| compound | case | method | remark | high-frequency dielectric constant perpendicular to the c axis | ε∞ parallel to c |
|---|---|---|---|---|---|
| wurtzite AlN co-doped with Ca (8.33% of cation sites) and Si (8.33% of cation sites) | (0001)-oriented film at -3% biaxial strain, single Al40Ca4Si4N48 special quasirandom structure | r2SCAN | the same calculation in r2SCAN+rVV10 missed its lab check | 4.28 | 4.54 |
| wurtzite AlN containing 4.17 at.% boron relative to total cations | no applied stress, one SQS realization with cell contents Al46B2N48 | HSE06 | the same calculation in r2SCAN+rVV10 missed its lab check | 4.17 | 4.34 |
| wurtzite AlN containing 33.3 at.% lutetium relative to total cations | (0001)-oriented film at 0% biaxial strain, single Al32Lu16N48 special quasirandom structure | r2SCAN | the same calculation in r2SCAN+rVV10 missed its lab check | 4.99 | 5.16 |
| wurtzite AlN co-doped with Zn (4.17% of cation sites) and Ta (2.08% of cation sites) | no applied stress, one SQS realization with cell contents Al45Zn2TaN48 | PBEsol | the same calculation in r2SCAN+rVV10 missed its lab check | 4.73 | 5.00 |
| wurtzite AlN containing 41.7 at.% scandium relative to total cations | (0001)-oriented film at +2% biaxial strain, single Al28Sc20N48 special quasirandom structure | r2SCAN+rVV10 | this method missed its lab check | 5.21 | 5.55 |
| wurtzite ZnO with 4.17% of the anions replaced by Se | σ = 0, Zn48O46Se2 supercell | LDA | the same calculation in r2SCAN+rVV10 missed its lab check | 5.27 | 5.41 |
| wurtzite GaN co-doped with Zn (12.5% of cation sites) and Sn (12.5% of cation sites) | no applied stress, one SQS realization with cell contents Ga36Zn6Sn6N48 | PBEsol | the same calculation in r2SCAN+rVV10 missed its lab check; the gap is narrow, which makes responses unsure | 6.88 | 7.18 |
| wurtzite GaN co-doped with Be (8.33% of cation sites) and Zr (8.33% of cation sites) | no applied stress, one SQS realization with cell contents Ga40Be4Zr4N48 | PBEsol | the same calculation in r2SCAN+rVV10 missed its lab check | 6.15 | 6.39 |
| wurtzite AlN co-doped with B (8.33% of cation sites) and Y (8.33% of cation sites) | no applied stress, one SQS realization with cell contents Al40B4Y4N48 | r2SCAN | the same calculation in r2SCAN+rVV10 missed its lab check | 4.57 | 4.67 |
| wurtzite GaN co-doped with Zn (16.7% of cation sites) and Si (16.7% of cation sites) | (0001)-oriented film at -2% biaxial strain, single Ga32Zn8Si8N48 special quasirandom structure | r2SCAN+rVV10 | this method missed its lab check | 5.19 | 5.52 |
| hexagonal wurtzite GaN with a cation-site Mg fraction of 4.17% and an anion-site O fraction of 4.17% | no applied stress, one SQS realization with cell contents Ga46Mg2N46O2 | HSE06 | the same calculation in r2SCAN+rVV10 missed its lab check | 4.99 | 5.12 |
| wurtzite Al0.67Sc0.33N with Gd on 2.08% of the cation sites | stress-free, one quasi-random Al31Sc16GdN48 cell | r2SCAN+rVV10 | this method missed its lab check | 5.06 | 5.27 |
| wurtzite Al0.67Sc0.33N containing 8.33 at.% boron relative to total cations | (0001)-oriented film at -1% biaxial strain, single Al28Sc16B4N48 special quasirandom structure | LDA | the same calculation in r2SCAN+rVV10 missed its lab check | 5.54 | 5.82 |
| wurtzite GaN co-doped with Mg (16.7% of cation sites) and Zr (16.7% of cation sites) | no applied stress, one SQS realization with cell contents Ga32Mg8Zr8N48 | LDA | the same calculation in r2SCAN+rVV10 missed its lab check | 6.17 | 6.36 |
| wurtzite ZnO containing 8.33 at.% calcium relative to total cations | (0001)-oriented film at 0% biaxial strain, single Zn44Ca4O48 special quasirandom structure | PBEsol | the same calculation in r2SCAN+rVV10 missed its lab check | 4.86 | 4.94 |
| w-Al0.75Sc0.25N with 6.25% Zr and 2.08% compensating vacancies on the cation sublattice | (0001)-oriented film at 0% biaxial strain, single Al32Sc12Zr3N48 special quasirandom structure | r2SCAN+rVV10 | this method missed its lab check | 5.04 | 5.32 |
| wurtzite AlN co-doped with Zn (12.5% of cation sites) and Si (12.5% of cation sites) | no applied stress, one SQS realization with cell contents Al36Zn6Si6N48 | LDA | the same calculation in r2SCAN+rVV10 missed its lab check | 4.70 | 4.93 |
| cation-deficient wurtzite AlN with 4.17% of cation sites vacant to compensate O on 12.5% of anion sites | σ = 0, Al46N42O6 supercell | PBEsol | the same calculation in r2SCAN+rVV10 missed its lab check | 4.30 | 4.50 |
| wurtzite AlN co-doped with Mg (16.7% of cation sites) and Ta (8.33% of cation sites) | (0001)-oriented film at -3% biaxial strain, single Al36Mg8Ta4N48 special quasirandom structure | LDA | the same calculation in r2SCAN+rVV10 missed its lab check | 4.90 | 5.20 |
| wurtzite Al0.75Sc0.25N co-doped with Ca (2.08% of cation sites) and Hf (2.08% of cation sites) | no applied stress, one SQS realization with cell contents Al34Sc12HfCaN48 | PBEsol | the same calculation in r2SCAN+rVV10 missed its lab check | 5.30 | 5.57 |
| wurtzite GaN co-doped with Li (8.33% of cation sites) and P (8.33% of cation sites) | no applied stress, one SQS realization with cell contents Ga40Li4P4N48 | r2SCAN | the same calculation in r2SCAN+rVV10 missed its lab check | 5.37 | 5.56 |
| wurtzite AlN with Zn on 16.7% of the cation sites and Zr on 16.7% of the cation sites | stress-free, one quasi-random Al32Zn8Zr8N48 cell | PBEsol | the same calculation in r2SCAN+rVV10 missed its lab check | 5.75 | 5.99 |
| wurtzite AlN with In on 16.7% of the cation sites and Y on 16.7% of the cation sites | stress-free, one quasi-random Al32In8Y8N48 cell | HSE06 | the same calculation in r2SCAN+rVV10 missed its lab check | 4.88 | 5.03 |
| wurtzite Al0.75Sc0.25N containing 4.17 at.% lanthanum relative to total cations | no applied stress, one SQS realization with cell contents Al34Sc12La2N48 | r2SCAN | the same calculation in r2SCAN+rVV10 missed its lab check | 5.02 | 5.17 |